## wurtzite AlN (space group P63mc), vacancy of Al next to interstitial H, charge -1, C1 but nearly Cs symmetry
HSE06 at r²SCAN's lattice results
bond length r(H–N) in the defect centre: 1.030 angstrom
H···N distance from the defect H atom to the nearest acceptor it points toward: 2.484 angstrom